{"formula": "Mg₉CdAu₆", "sg": "P3̄1m, No. 162", "case": "distant dopant pair", "xc": "HSE12s", "remark": "doubtful: it includes the strain energy of another functional's geometry", "defect–defect interaction energy (negative if attractive) [eV]": -0.016}
{"formula": "Zr6TiVN2", "sg": "Cm", "xc": "PET-OMat-S (machine-learned potential)", "atomic volume [Å³/atom]": 18.0}